Calculated properties

| Formula | Space group | System | Theory | Result |
|---|---|---|---|---|
| orthorhombic Ca3 Ni4 Si4 | Immm | - | r²SCAN | crystallographic density Dx 4.13 g cm⁻³; energy above the convex hull of competing phases 39 meV per atom; cohesive energy Ec 4.54 eV/atom; density of states at the Fermi energy 0.46 per eV per atom |
| (0001) rhombohedral C3 Nb2 Zr2 surface | R-3m | slab: large | r²SCAN | ΔE_F* (r2SCAN) -2.125 eV |